1. (110) cubic PtPdSi surface (F-43m), 8.1 Å film: DFT-PBE average distance from each atom to its closest neighbor 2.440 Å, geometric slab thickness excluding atomic radii 6.059 Å, shortest interatomic contact 2.415 Å
2. tetragonal hafnia (HfO2) (P42/nmc): HSE06@PBE calculated widest DOS gap near the Fermi level EF 6.466 eV, calculated energy gap between occupied and unoccupied states 6.466 eV; vs measured: HfO2 (phase not stated): band gap 5.8 eV (approximate)
3. germanium (Ge), (111) surface, 9.8 Å film, hydrogen-capped: DFT (LDA) electron affinity χ 4.11 eV
4. monoclinic BeZnO2 (Cm): DFT-PBE E_f -2.05 eV/atom